magnesium oxide in Fm-3m, No. 225, B–vacancy complex (BMg–VO), charge +1, atom: Mg with 5 O at 2.01 to 2.15 Å and 1 B at 2.37 Å, 2.2 Å from the defect by r²SCAN ΔSCF (remark: such values missed their lab check, which had only other elements; the frozen core may make Mg's shifts 10 to 20% too large) → Mg 2p core-level binding energy shift from the defect-free crystal 0.51 eV, initial-state Mg 2p binding-energy shift with respect to the pristine crystal 0.72 eV, final-state contribution to the Mg 2p core-level shift relative to the perfect crystal -0.21 eV
h-boron nitride, Mg–N complex (MgB–NB), at the measured lattice, charge +1, atom: Mg with 4 N at 1.88 to 2.16 Å, part of the defect by PBEsol ΔSCF on r²SCAN geometries (remark: such values missed their lab check, which had only other elements; the frozen core may make Mg's shifts 10 to 20% too large) → Mg 2p core-level binding energy shift relative to substitutional Mg on the B site in charge state -1 2.57 eV